Relaxed structures from a DFT study of these cases:
- a large monolayer island on the (111) surface of NiSi2; fluorite structure, unreconstructed, the B step (close-packed, with a triangular microfacet) and the open step along [11-2]
- the A step (close-packed, with a square microfacet) on the (111) surface of NiSi2; fluorite structure, unreconstructed, one layer high
- the B step (close-packed, with a triangular microfacet) on the (111) surface of NiSi2; fluorite structure, unreconstructed, one layer high
- the open step along [11-2] on the (111) surface of NiSi2; fluorite structure, unreconstructed, one layer high

They can include metastable forms, forms that only their symmetry keeps from distorting, and reference structures, such as a clean host or a free molecule. Many lattices were held, and may come from another functional.

A slab (28 Ni and 58 Si atoms), relaxed in PBEsol:
86
Lattice="6.6035 0 0 1.1006 10.0267 0 0 0 29.5" pbc="T T F"
Si 2.74 5.783 6.259
Si 6.049 7.586 6.765
Ni 4.92 5.549 6.921
Si 3.862 3.456 7.034
Si 2.763 9.48 7.289
Si 7.179 5.303 7.386
Ni 1.657 7.458 7.445
Si 4.928 1.365 7.793
Ni 4.971 9.282 7.973
Si 3.863 7.234 8.072
Si 1.72 3.13 8.208
Ni 0.559 1.11 8.515
Si 7.172 9.077 8.644
Si 4.952 4.851 9.036
Si 2.753 0.829 9.251
Ni 3.851 2.853 9.35
Si 1.637 6.714 9.563
Ni 0.576 4.655 9.725
Si 6.067 2.6 9.873
Si 4.948 8.553 10.141
Ni 3.846 6.486 10.322
Si 2.732 4.431 10.499
Si 0.546 0.34 10.706
Ni 7.143 8.3 10.891
Si 6.059 6.235 11.017
Si 3.848 2.105 11.443
Ni 2.728 0.057 11.503
Si 2.734 8.043 11.632
Si 0.561 3.915 11.921
Ni 6.064 1.857 12.124
Si 6.043 9.848 12.224
Si 3.848 5.744 12.522
Ni 2.739 3.703 12.739
Si 1.655 1.635 12.844
Si 7.151 7.553 13.097
Ni 6.059 5.494 13.232
Si 4.954 3.447 13.423
Si 3.841 9.359 13.715
Ni 2.738 7.305 13.859
Si 1.635 5.261 14.034
Si 6.059 1.138 14.326
Ni 6.041 9.116 14.435
Si 4.95 7.06 14.565
Si 2.754 2.967 14.935
Ni 1.663 0.911 15.065
Si 1.645 8.888 15.174
Si 6.069 4.766 15.466
Ni 4.966 2.722 15.641
Si 3.863 0.667 15.785
Si 2.75 6.58 16.077
Ni 1.645 4.532 16.268
Si 0.553 2.474 16.403
Si 6.049 8.392 16.656
Ni 4.965 6.324 16.761
Si 3.856 4.283 16.978
Si 1.661 0.179 17.276
Ni 1.64 8.169 17.376
Si 7.143 6.112 17.579
Si 4.97 1.984 17.868
Ni 4.976 9.969 17.997
Si 3.856 7.922 18.057
Si 1.645 3.791 18.483
Ni 0.561 1.726 18.609
Si 7.158 9.687 18.794
Si 4.972 5.596 19.001
Ni 3.858 3.541 19.178
Si 2.756 1.474 19.359
Si 1.637 7.427 19.627
Ni 7.128 5.371 19.775
Si 6.067 3.313 19.937
Ni 3.853 7.174 20.15
Si 4.951 9.197 20.249
Si 2.752 5.176 20.464
Si 0.532 0.95 20.856
Ni 7.145 8.917 20.985
Si 5.984 6.897 21.292
Si 3.841 2.792 21.428
Ni 2.733 0.745 21.527
Si 2.776 8.661 21.707
Ni 6.047 2.569 22.055
Si 0.525 4.724 22.114
Si 4.941 0.546 22.211
Si 3.842 6.57 22.466
Ni 2.785 4.478 22.579
Si 1.655 2.44 22.735
Si 4.964 4.244 23.241

A slab (20 Ni and 42 Si atoms), relaxed in PBEsol:
62
Lattice="6.6035 0 0 1.1006 10.0267 0 0 0 24.7" pbc="T T F"
Si 1.643 3.032 6.219
Si 4.947 4.829 6.717
Ni 3.816 2.789 6.873
Si 2.761 0.7 6.99
Si 1.669 6.718 7.221
Si 6.075 2.546 7.351
Ni 0.555 4.696 7.395
Si 4.931 8.625 7.744
Ni 3.878 6.521 7.929
Si 2.763 4.476 8.039
Si 0.613 0.369 8.167
Ni 7.168 8.374 8.452
Si 6.08 6.311 8.606
Si 3.845 2.091 8.994
Si 2.752 8.078 9.212
Ni 2.739 0.085 9.297
Si 0.538 3.951 9.519
Ni 6.067 1.897 9.683
Si 6.066 9.858 9.813
Si 3.859 5.786 10.103
Ni 2.746 3.726 10.291
Si 1.625 1.67 10.452
Si 7.165 7.588 10.646
Ni 6.057 5.532 10.852
Si 4.961 3.469 11.005
Si 3.851 9.353 11.388
Ni 2.739 7.307 11.477
Si 1.638 5.264 11.632
Si 6.056 1.144 11.878
Ni 6.074 9.097 12.036
Si 4.956 7.06 12.209
Si 2.748 2.967 12.491
Ni 1.63 0.929 12.664
Si 1.648 8.883 12.822
Si 6.066 4.762 13.068
Ni 4.965 2.719 13.223
Si 3.853 0.673 13.312
Si 2.743 6.557 13.695
Ni 1.647 4.495 13.848
Si 0.539 2.439 14.054
Si 6.079 8.357 14.248
Ni 4.958 6.301 14.409
Si 3.845 4.24 14.597
Si 1.638 0.169 14.887
Ni 1.637 8.13 15.017
Si 7.166 6.075 15.181
Ni 4.965 9.942 15.403
Si 4.952 1.949 15.488
Si 3.859 7.936 15.706
Si 1.624 3.716 16.094
Ni 0.536 1.653 16.248
Si 7.091 9.658 16.533
Si 4.941 5.55 16.661
Ni 3.826 3.505 16.771
Si 2.773 1.402 16.956
Ni 7.149 5.33 17.305
Si 1.629 7.481 17.349
Si 6.035 3.309 17.479
Si 4.943 9.327 17.71
Ni 3.888 7.238 17.827
Si 2.757 5.198 17.983
Si 6.061 6.995 18.481

A slab (29 Ni and 58 Si atoms), relaxed in PBEsol:
87
Lattice="6.6035 0 0 1.1006 10.0267 0 0 0 28.9" pbc="T T F"
Si 4.395 6.711 6.192
Si 2.274 2.614 6.402
Ni 3.365 4.654 6.364
Si 1.112 8.552 6.695
Ni 6.584 6.522 6.888
Si 5.552 4.421 6.955
Si 3.279 0.489 7.175
Si 2.197 6.3 7.409
Ni 3.326 8.419 7.391
Si 6.65 2.258 7.6
Ni 5.508 0.213 7.929
Si 5.523 8.18 8.024
Si 3.329 3.952 8.438
Ni 2.184 1.965 8.712
Si 2.199 9.96 8.652
Si 6.606 5.774 8.98
Ni 5.514 3.731 9.238
Si 4.407 1.692 9.277
Si 3.293 7.631 9.519
Ni 2.213 5.565 9.725
Si 1.084 3.516 9.912
Si 6.599 9.458 10.112
Ni 5.496 7.39 10.283
Si 4.401 5.333 10.455
Si 2.19 1.194 10.809
Ni 2.18 9.17 10.901
Si 1.09 7.129 11.02
Si 5.506 2.995 11.386
Ni 4.394 0.945 11.53
Si 4.389 8.932 11.617
Si 2.201 4.824 11.925
Ni 1.099 2.774 12.145
Si 6.6 0.718 12.236
Si 5.497 6.647 12.499
Ni 4.403 4.595 12.685
Si 3.308 2.539 12.835
Si 2.189 8.448 13.105
Ni 1.092 6.392 13.246
Si 6.596 4.351 13.433
Si 4.397 0.231 13.729
Ni 4.387 8.2 13.84
Si 3.289 6.155 13.998
Si 1.108 2.053 14.336
Ni 0 0 14.45
Si 6.596 7.973 14.564
Si 4.415 3.872 14.902
Ni 3.318 1.826 15.06
Si 3.307 9.795 15.171
Si 1.108 5.675 15.467
Ni 6.612 3.635 15.654
Si 5.515 1.578 15.795
Si 4.396 7.488 16.065
Ni 3.301 5.432 16.215
Si 2.207 3.38 16.401
Si 1.105 9.309 16.664
Ni 6.605 7.253 16.755
Si 5.503 5.203 16.975
Si 3.315 1.095 17.283
Ni 3.31 9.082 17.37
Si 2.198 7.032 17.514
Si 6.614 2.897 17.88
Ni 5.524 0.857 17.999
Si 5.514 8.833 18.091
Si 3.303 4.693 18.445
Ni 2.208 2.637 18.617
Si 1.105 0.569 18.788
Si 6.62 6.51 18.988
Ni 5.491 4.462 19.175
Si 4.411 2.396 19.381
Si 3.297 8.335 19.623
Ni 2.19 6.296 19.662
Si 1.098 4.253 19.92
Si 5.505 0.067 20.248
Ni 5.52 8.062 20.188
Si 4.376 6.074 20.462
Si 2.181 1.847 20.876
Ni 2.196 9.814 20.971
Si 1.054 7.769 21.3
Ni 4.378 1.607 21.509
Si 5.507 3.727 21.491
Si 4.425 9.538 21.725
Si 2.152 5.606 21.945
Ni 1.12 3.505 22.012
Si 6.592 1.475 22.205
Ni 4.339 5.373 22.536
Si 5.43 7.412 22.498
Si 3.31 3.316 22.708

A slab (21 Ni and 42 Si atoms), relaxed in PBEsol:
63
Lattice="6.6035 0 0 1.1006 10.0267 0 0 0 24.1" pbc="T T F"
Si 3.294 3.974 6.156
Ni 2.268 1.913 6.313
Si 2.297 9.896 6.348
Si 6.625 5.8 6.641
Ni 5.484 3.771 6.833
Si 4.453 1.668 6.913
Si 3.298 7.757 7.128
Si 1.098 3.558 7.369
Ni 2.236 5.668 7.358
Si 6.662 9.534 7.564
Ni 5.532 7.484 7.871
Si 4.436 5.427 7.997
Si 2.232 1.214 8.394
Si 1.118 7.208 8.62
Ni 2.203 9.247 8.652
Si 5.504 3.025 8.935
Ni 4.412 0.981 9.193
Si 4.423 8.958 9.226
Si 2.204 4.881 9.488
Ni 1.111 2.826 9.681
Si 6.592 0.767 9.853
Si 5.521 6.696 10.064
Ni 4.409 4.638 10.256
Si 3.301 2.584 10.419
Si 2.21 8.454 10.748
Ni 1.097 6.414 10.87
Si 6.603 4.372 11.015
Si 4.402 0.229 11.337
Ni 4.41 8.192 11.474
Si 3.297 6.152 11.62
Si 1.096 2.06 11.88
Ni 0 0 12.05
Si 6.608 7.967 12.22
Si 4.407 3.875 12.48
Ni 3.294 1.835 12.626
Si 3.302 9.798 12.763
Si 1.101 5.655 13.085
Ni 6.607 3.613 13.23
Si 5.494 1.573 13.352
Si 4.403 7.443 13.681
Ni 3.295 5.389 13.844
Si 2.183 3.331 14.036
Si 1.112 9.259 14.247
Ni 6.593 7.201 14.419
Si 5.5 5.146 14.612
Si 3.281 1.069 14.874
Ni 3.292 9.045 14.907
Si 2.2 7.002 15.165
Ni 5.501 0.779 15.448
Si 6.586 2.819 15.48
Si 5.472 8.813 15.706
Si 3.268 4.6 16.103
Ni 2.172 2.542 16.229
Si 1.042 0.493 16.536
Ni 5.468 4.358 16.742
Si 6.606 6.469 16.731
Si 4.406 2.269 16.972
Si 3.251 8.359 17.187
Ni 2.22 6.256 17.267
Si 1.079 4.227 17.459
Si 5.407 0.13 17.752
Ni 5.436 8.114 17.787
Si 4.41 6.052 17.944

A slab (30 Ni and 58 Si atoms), relaxed in PBEsol:
88
Lattice="6.6035 0 0 1.1006 10.0267 0 0 0 29.5" pbc="T T F"
Si 2.792 5.915 6.177
Ni 1.877 3.911 6.361
Si 6.073 7.626 6.743
Ni 4.95 5.615 6.896
Si 3.984 3.467 6.984
Si 2.779 9.501 7.308
Si 7.166 5.391 7.42
Ni 1.679 7.492 7.43
Si 4.96 1.363 7.781
Ni 4.986 9.295 7.979
Si 3.881 7.253 8.076
Si 1.708 3.082 8.388
Ni 0.56 1.081 8.564
Si 7.178 9.07 8.66
Si 4.962 4.873 9
Si 2.774 0.83 9.256
Ni 3.867 2.862 9.315
Si 1.646 6.723 9.553
Ni 0.565 4.671 9.739
Si 6.072 2.607 9.873
Si 4.957 8.549 10.145
Ni 3.847 6.484 10.312
Si 2.74 4.436 10.485
Si 0.549 0.321 10.736
Ni 7.145 8.286 10.904
Si 6.052 6.233 11.035
Si 3.859 2.107 11.425
Ni 2.739 0.062 11.502
Si 2.741 8.043 11.631
Si 0.556 3.924 11.931
Ni 6.067 1.863 12.119
Si 6.049 9.848 12.228
Si 3.853 5.743 12.52
Ni 2.742 3.697 12.718
Si 1.658 1.634 12.841
Si 7.152 7.548 13.107
Ni 6.053 5.492 13.255
Si 4.953 3.445 13.425
Si 3.845 9.361 13.714
Ni 2.745 7.305 13.856
Si 1.64 5.259 14.022
Si 6.058 1.141 14.324
Ni 6.045 9.118 14.439
Si 4.95 7.062 14.579
Si 2.754 2.964 14.921
Ni 1.659 0.909 15.061
Si 1.646 8.886 15.176
Si 6.064 4.767 15.478
Ni 4.959 2.721 15.644
Si 3.859 0.666 15.786
Si 2.752 6.582 16.075
Ni 1.651 4.534 16.245
Si 0.552 2.479 16.393
Si 6.046 8.393 16.659
Ni 4.962 6.33 16.782
Si 3.851 4.284 16.98
Si 1.655 0.179 17.272
Ni 1.637 8.164 17.381
Si 7.148 6.103 17.569
Si 4.963 1.984 17.869
Ni 4.965 9.965 17.998
Si 3.845 7.92 18.075
Si 1.652 3.794 18.465
Ni 0.559 1.741 18.596
Si 7.155 9.705 18.764
Si 4.964 5.59 19.015
Ni 3.857 3.542 19.188
Si 2.747 1.477 19.355
Si 1.632 7.42 19.627
Ni 7.139 5.356 19.761
Si 6.058 3.303 19.947
Ni 3.837 7.164 20.185
Si 4.93 9.197 20.244
Si 2.742 5.154 20.5
Si 0.526 0.957 20.84
Ni 7.144 8.946 20.936
Si 5.996 6.945 21.112
Si 3.823 2.774 21.424
Ni 2.718 0.732 21.521
Si 2.744 8.663 21.719
Ni 6.025 2.535 22.07
Si 0.538 4.636 22.08
Si 4.925 0.526 22.192
Si 3.72 6.56 22.516
Ni 2.754 4.411 22.604
Si 1.632 2.401 22.757
Ni 5.827 6.116 23.139
Si 4.912 4.112 23.323

A slab (22 Ni and 42 Si atoms), relaxed in PBEsol:
64
Lattice="6.6035 0 0 1.1006 10.0267 0 0 0 24.7" pbc="T T F"
Si 1.682 3.146 6.149
Ni 0.761 1.138 6.335
Si 4.965 4.864 6.693
Si 2.874 0.709 6.946
Ni 3.837 2.859 6.853
Si 1.682 6.737 7.241
Si 6.052 2.631 7.382
Ni 0.572 4.727 7.382
Si 4.959 8.622 7.739
Ni 3.89 6.531 7.93
Si 2.775 4.496 8.043
Si 0.599 0.318 8.363
Ni 7.168 8.341 8.51
Si 6.081 6.302 8.621
Si 3.85 2.11 8.96
Si 2.773 8.077 9.213
Ni 2.756 0.093 9.271
Si 0.543 3.96 9.509
Ni 6.051 1.916 9.699
Si 6.069 9.864 9.821
Si 3.866 5.78 10.101
Ni 2.743 3.722 10.284
Si 1.628 1.673 10.441
Si 7.166 7.571 10.681
Ni 6.054 5.523 10.866
Si 4.948 3.469 11.02
Si 3.86 9.356 11.377
Ni 2.752 7.31 11.461
Si 1.641 5.268 11.624
Si 6.047 1.155 11.89
Ni 6.077 9.104 12.046
Si 4.956 7.063 12.213
Si 2.748 2.964 12.487
Ni 1.627 0.923 12.654
Si 1.657 8.872 12.81
Si 6.063 4.759 13.076
Ni 4.952 2.717 13.239
Si 3.844 0.67 13.323
Si 2.756 6.557 13.68
Ni 1.65 4.504 13.834
Si 0.538 2.456 14.019
Si 6.076 8.353 14.259
Ni 4.961 6.304 14.416
Si 3.838 4.247 14.599
Si 1.635 0.163 14.879
Ni 1.653 8.111 15.001
Si 7.161 6.067 15.191
Ni 4.948 9.934 15.429
Si 4.931 1.95 15.487
Si 3.854 7.917 15.74
Si 1.623 3.725 16.079
Ni 0.536 1.686 16.19
Si 7.105 9.708 16.337
Si 4.929 5.531 16.657
Ni 3.814 3.496 16.77
Si 2.746 1.404 16.961
Ni 7.132 5.299 17.318
Si 1.652 7.396 17.318
Si 6.022 3.289 17.459
Ni 3.867 7.168 17.847
Si 4.83 9.317 17.754
Si 2.739 5.163 18.007
Ni 6.943 8.889 18.365
Si 6.022 6.88 18.551

A slab (40 Ni and 82 Si atoms), relaxed in PBEsol:
122
Lattice="6.6035 0 0 1.1006 13.7021 0 0 0 30.4" pbc="T T F"
Si 2.735 5.008 6.233
Si 6.042 6.832 6.599
Ni 4.91 4.828 6.926
Si 2.756 8.754 6.993
Si 3.847 2.764 7.214
Ni 1.649 6.775 7.291
Si 0.57 4.625 7.414
Si 6.054 10.648 7.397
Ni 4.965 8.618 7.664
Si 2.761 12.541 7.784
Si 3.855 6.589 7.941
Si 4.922 0.764 8.143
Ni 1.669 10.504 8.065
Si 1.717 2.547 8.425
Si 7.162 8.484 8.355
Ni 4.971 12.381 8.494
Si 3.867 10.351 8.753
Ni 0.551 0.559 8.892
Si 4.952 4.328 9.1
Si 7.178 12.217 9.169
Si 1.639 6.223 9.473
Si 2.748 0.343 9.644
Ni 3.844 2.367 9.574
Ni 0.573 4.2 9.809
Si 4.948 8.094 9.889
Si 6.065 2.163 10.117
Ni 3.846 6.061 10.248
Si 1.643 9.962 10.288
Si 2.732 4.031 10.596
Ni 7.15 7.917 10.65
Si 4.946 11.828 10.72
Si 6.06 5.875 10.973
Ni 3.843 9.78 11.056
Si 1.648 13.685 11.145
Si 2.744 7.747 11.402
Ni 7.148 11.64 11.478
Si 3.85 1.8 11.724
Si 6.047 9.606 11.812
Ni 3.831 13.467 11.95
Si 0.56 3.654 12.064
Si 2.739 11.446 12.253
Ni 6.07 1.625 12.425
Si 3.852 5.514 12.506
Si 6.049 13.302 12.685
Ni 2.744 3.496 12.883
Si 7.159 7.377 12.912
Si 1.657 1.449 13.167
Ni 6.064 5.343 13.252
Si 3.851 9.242 13.333
Si 4.958 3.311 13.593
Ni 2.757 7.201 13.681
Si 7.151 11.097 13.759
Si 1.649 5.176 14.04
Ni 6.057 9.058 14.082
Si 3.838 12.945 14.223
Si 4.957 7.025 14.437
Ni 2.742 10.907 14.535
Si 6.06 1.106 14.686
Si 1.646 8.877 14.865
Ni 6.043 12.778 14.952
Si 2.752 2.963 15.138
Si 4.952 10.739 15.262
Ni 1.661 0.924 15.448
Si 6.058 4.825 15.535
Si 1.644 12.596 15.714
Ni 4.962 2.795 15.865
Si 2.747 6.677 15.963
Si 3.866 0.757 16.177
Ni 1.647 4.645 16.318
Si 6.055 8.526 16.36
Si 0.553 2.605 16.641
Ni 4.947 6.501 16.719
Si 2.746 10.391 16.807
Si 3.853 4.461 17.067
Ni 1.64 8.359 17.148
Si 6.047 12.253 17.233
Si 0.545 6.325 17.488
Ni 4.96 10.206 17.517
Si 1.655 0.4 17.715
Si 3.852 8.188 17.894
Ni 1.634 12.077 17.975
Si 4.965 2.256 18.147
Si 7.144 10.048 18.336
Ni 3.873 0.235 18.45
Si 1.657 4.096 18.588
Si 3.854 11.902 18.676
Ni 0.556 2.063 18.922
Si 4.96 5.955 18.998
Si 6.056 0.017 19.255
Ni 3.861 3.922 19.344
Si 1.644 7.827 19.427
Si 2.758 1.874 19.68
Ni 0.554 5.785 19.75
Si 4.972 9.671 19.804
Si 6.061 3.74 20.112
Ni 3.858 7.641 20.152
Si 1.639 11.539 20.283
Si 2.756 5.608 20.511
Ni 7.131 9.503 20.591
Ni 3.86 11.335 20.826
Si 4.956 13.359 20.756
Si 6.065 7.479 20.927
Si 0.526 1.485 21.231
Si 2.752 9.374 21.3
Ni 7.153 13.143 21.508
Si 3.837 3.351 21.647
Ni 2.733 1.321 21.906
Si 0.542 5.218 22.045
Si 5.987 11.155 21.975
Ni 6.035 3.198 22.335
Si 2.782 12.938 22.257
Si 3.849 7.113 22.459
Si 4.943 1.161 22.616
Ni 2.739 5.084 22.736
Si 1.65 3.054 23.003
Si 7.134 9.077 22.986
Ni 6.055 6.927 23.109
Si 3.857 10.938 23.186
Si 4.948 4.948 23.407
Ni 2.794 8.874 23.474
Si 1.662 6.87 23.801
Si 4.969 8.694 24.167

A slab (29 Ni and 60 Si atoms), relaxed in PBEsol:
89
Lattice="6.6035 0 0 1.1006 13.7021 0 0 0 25.6" pbc="T T F"
Si 6.589 1.527 6.194
Si 3.293 3.356 6.578
Ni 2.163 1.345 6.881
Si 6.61 5.267 6.973
Si 2.211 12.978 7.17
Ni 5.497 3.286 7.258
Si 4.423 1.132 7.374
Si 3.313 7.159 7.373
Ni 2.217 5.133 7.646
Si 6.62 9.046 7.762
Si 1.102 3.104 7.905
Ni 5.529 7.007 8.052
Si 3.287 10.969 8.109
Si 4.415 4.992 8.348
Si 6.67 12.759 8.397
Ni 2.232 8.891 8.461
Si 1.124 6.864 8.745
Ni 5.516 10.763 8.877
Si 2.196 0.846 9.06
Si 4.436 8.716 9.163
Si 5.48 2.748 9.446
Ni 2.202 12.577 9.525
Si 1.112 10.547 9.63
Ni 4.419 0.716 9.766
Si 2.196 4.619 9.873
Si 4.418 12.373 10.092
Ni 1.082 2.589 10.202
Si 5.503 6.48 10.281
Si 6.584 0.546 10.538
Ni 4.396 4.437 10.652
Si 2.209 8.347 10.696
Si 3.295 2.392 10.932
Ni 1.104 6.311 11.046
Si 5.511 10.197 11.133
Si 6.604 4.273 11.389
Ni 4.407 8.15 11.479
Si 2.215 12.006 11.677
Si 3.297 6.117 11.839
Ni 1.096 9.978 11.941
Si 4.411 0.172 12.024
Si 6.601 7.952 12.273
Ni 4.423 11.843 12.407
Si 1.085 2.037 12.458
Si 3.311 9.808 12.69
Ni 0 0 12.8
Si 4.393 3.894 12.91
Si 6.619 11.665 13.142
Ni 3.281 1.859 13.193
Si 1.103 5.75 13.327
Si 3.293 13.53 13.576
Ni 6.608 3.724 13.659
Si 4.407 7.585 13.761
Si 5.489 1.696 13.923
Ni 3.297 5.552 14.121
Si 1.1 9.429 14.211
Si 2.193 3.505 14.467
Ni 6.6 7.391 14.554
Si 4.409 11.31 14.668
Si 5.495 5.356 14.904
Ni 3.308 9.265 14.948
Si 1.12 13.156 15.062
Si 2.201 7.222 15.319
Ni 6.622 11.113 15.398
Si 3.286 1.33 15.508
Si 5.508 9.083 15.727
Ni 3.285 12.986 15.834
Si 6.592 3.155 15.97
Ni 5.502 1.125 16.075
Si 2.224 10.954 16.154
Si 3.268 4.986 16.437
Si 5.508 12.856 16.54
Ni 2.188 2.94 16.723
Si 6.58 6.838 16.855
Ni 5.473 4.811 17.139
Si 1.034 0.943 17.203
Si 3.289 8.71 17.252
Si 4.417 2.733 17.491
Ni 2.175 6.695 17.548
Si 6.602 10.598 17.695
Si 1.084 4.656 17.838
Ni 5.487 8.569 17.954
Si 4.391 6.543 18.227
Si 3.281 12.57 18.226
Ni 2.207 10.416 18.342
Si 5.493 0.724 18.43
Si 1.094 8.435 18.627
Ni 5.541 12.358 18.719
Si 4.411 10.346 19.022
Si 1.115 12.175 19.406

A slab (40 Ni and 80 Si atoms), relaxed in PBEsol:
120
Lattice="6.6035 0 0 1.1006 13.7021 0 0 0 29.5" pbc="T T F"
Si 6.041 6.864 6.174
Ni 5.01 4.837 6.504
Si 2.752 8.724 6.555
Si 3.923 2.818 6.714
Ni 1.621 6.74 6.879
Si 6.058 10.651 6.955
Si 0.589 4.659 7.12
Ni 4.965 8.65 7.237
Si 2.766 12.54 7.339
Si 3.837 6.545 7.415
Ni 1.669 10.499 7.627
Si 4.927 0.79 7.658
Si 1.708 2.585 7.949
Si 7.166 8.472 7.901
Ni 4.976 12.402 8.038
Si 3.87 10.366 8.311
Ni 0.57 0.568 8.432
Si 4.985 4.344 8.64
Si 7.179 12.235 8.709
Si 1.659 6.199 9.036
Ni 3.847 2.385 9.081
Si 2.763 0.358 9.186
Si 4.943 8.087 9.424
Ni 0.569 4.195 9.463
Si 6.073 2.163 9.653
Ni 3.868 6.058 9.796
Si 1.643 9.965 9.843
Si 2.747 4.027 10.152
Ni 7.149 7.913 10.199
Si 4.945 11.829 10.258
Si 6.057 5.883 10.549
Ni 3.841 9.783 10.613
Si 1.656 13.688 10.681
Si 2.75 7.74 10.937
Ni 7.147 11.65 11.026
Si 3.857 1.807 11.244
Si 6.045 9.611 11.347
Ni 3.836 13.473 11.494
Si 0.571 3.65 11.668
Si 2.736 11.455 11.797
Ni 6.07 1.619 11.963
Si 3.863 5.513 12.055
Si 6.049 13.304 12.238
Ni 2.771 3.489 12.447
Si 7.156 7.381 12.464
Si 1.662 1.45 12.709
Ni 6.067 5.35 12.832
Si 3.841 9.244 12.877
Si 4.977 3.307 13.153
Ni 2.759 7.197 13.221
Si 7.139 11.107 13.302
Si 1.658 5.17 13.593
Ni 6.044 9.068 13.628
Si 3.838 12.945 13.762
Si 4.953 7.03 13.994
Ni 2.724 10.913 14.075
Si 6.063 1.1 14.23
Si 1.639 8.877 14.396
Ni 6.038 12.779 14.517
Si 2.768 2.958 14.695
Si 4.936 10.744 14.805
Ni 1.667 0.923 14.983
Si 6.065 4.825 15.104
Si 1.641 12.602 15.27
Ni 4.98 2.789 15.425
Si 2.751 6.673 15.506
Si 3.866 0.757 15.738
Ni 1.66 4.634 15.872
Si 6.046 8.532 15.907
Si 0.565 2.595 16.198
Ni 4.945 6.505 16.279
Si 2.727 10.395 16.347
Si 3.863 4.458 16.623
Ni 1.637 8.352 16.668
Si 6.042 12.252 16.791
Si 0.548 6.321 17.036
Ni 4.933 10.213 17.053
Si 1.656 0.399 17.262
Si 3.841 8.189 17.445
Ni 1.634 12.084 17.537
Si 4.968 2.247 17.703
Si 7.133 10.052 17.832
Ni 3.868 0.23 18.006
Si 1.659 4.091 18.153
Si 3.847 11.895 18.256
Ni 0.557 2.052 18.474
Si 4.954 5.962 18.563
Si 6.048 0.014 18.819
Ni 3.863 3.919 18.887
Si 1.647 7.819 18.951
Si 2.759 1.873 19.242
Ni 0.555 5.789 19.301
Si 4.957 9.675 19.348
Si 6.062 3.737 19.657
Ni 3.836 7.644 19.704
Si 1.631 11.54 19.847
Ni 7.135 9.507 20.037
Si 2.761 5.615 20.076
Si 4.941 13.344 20.314
Ni 3.857 11.317 20.419
Si 6.045 7.504 20.464
Si 0.525 1.467 20.791
Si 2.719 9.358 20.86
Ni 7.134 13.134 21.068
Si 3.834 3.336 21.189
Ni 2.728 1.3 21.462
Si 0.538 5.23 21.599
Si 5.996 11.118 21.551
Si 2.777 12.912 21.842
Ni 6.035 3.203 21.873
Si 3.867 7.157 22.085
Si 4.938 1.162 22.161
Ni 2.739 5.052 22.263
Si 7.115 9.043 22.38
Si 1.646 3.051 22.545
Ni 6.083 6.962 22.621
Si 3.781 10.884 22.786
Si 4.952 4.978 22.945
Ni 2.694 8.865 22.996
Si 1.663 6.838 23.326

A slab (29 Ni and 58 Si atoms), relaxed in PBEsol:
87
Lattice="6.6035 0 0 1.1006 13.7021 0 0 0 24.8" pbc="T T F"
Si 3.28 3.396 6.198
Ni 2.247 1.361 6.515
Si 6.607 5.245 6.577
Si 2.274 13.039 6.73
Ni 5.464 3.263 6.888
Si 3.311 7.171 6.982
Si 4.431 1.18 7.131
Ni 2.217 5.17 7.271
Si 1.076 3.07 7.433
Si 6.626 9.052 7.36
Ni 5.53 7.008 7.652
Si 3.285 11.001 7.681
Si 4.417 4.99 7.944
Si 6.65 12.805 7.98
Ni 2.234 8.92 8.069
Si 1.126 6.885 8.353
Ni 5.526 10.773 8.458
Si 2.211 0.866 8.654
Si 4.437 8.733 8.756
Si 5.489 2.727 9.053
Ni 2.191 12.599 9.091
Si 1.115 10.566 9.222
Ni 4.394 0.721 9.47
Si 2.189 4.615 9.46
Si 4.418 12.374 9.667
Ni 1.093 2.593 9.806
Si 5.503 6.481 9.878
Si 6.58 0.551 10.139
Ni 4.392 4.437 10.247
Si 2.21 8.345 10.293
Si 3.285 2.41 10.566
Ni 1.1 6.311 10.653
Si 5.517 10.193 10.71
Si 6.6 4.269 10.989
Ni 4.409 8.151 11.081
Si 2.209 12.012 11.25
Si 3.294 6.116 11.432
Ni 1.097 9.979 11.533
Si 4.4 0.171 11.67
Si 6.6 7.956 11.875
Ni 4.421 11.827 11.966
Si 1.089 2.04 12.063
Si 3.309 9.805 12.289
Ni 0 0 12.4
Si 4.395 3.897 12.511
Si 6.615 11.662 12.737
Ni 3.284 1.875 12.834
Si 1.104 5.746 12.925
Si 3.304 13.531 13.13
Ni 6.607 3.723 13.267
Si 4.41 7.586 13.368
Si 5.495 1.69 13.55
Ni 3.295 5.552 13.719
Si 1.104 9.433 13.811
Si 2.187 3.509 14.09
Ni 6.604 7.391 14.147
Si 4.419 11.292 14.234
Si 5.494 5.357 14.507
Ni 3.312 9.266 14.553
Si 1.124 13.151 14.661
Si 2.201 7.221 14.922
Ni 6.611 11.109 14.994
Si 3.286 1.328 15.133
Si 5.515 9.087 15.34
Ni 3.31 12.981 15.33
Si 6.589 3.136 15.578
Ni 5.513 1.104 15.709
Si 2.215 10.975 15.747
Si 3.267 4.969 16.044
Si 5.493 12.836 16.146
Ni 2.178 2.929 16.342
Si 6.578 6.817 16.447
Ni 5.47 4.782 16.731
Si 1.054 0.897 16.82
Si 3.287 8.712 16.856
Si 4.419 2.701 17.119
Ni 2.174 6.694 17.148
Si 1.078 4.65 17.44
Si 6.628 10.632 17.367
Ni 5.487 8.532 17.529
Si 3.273 12.522 17.669
Si 4.393 6.531 17.818
Ni 2.24 10.439 17.912
Si 5.43 0.663 18.07
Si 1.097 8.457 18.223
Ni 5.457 12.341 18.285
Si 4.424 10.306 18.602
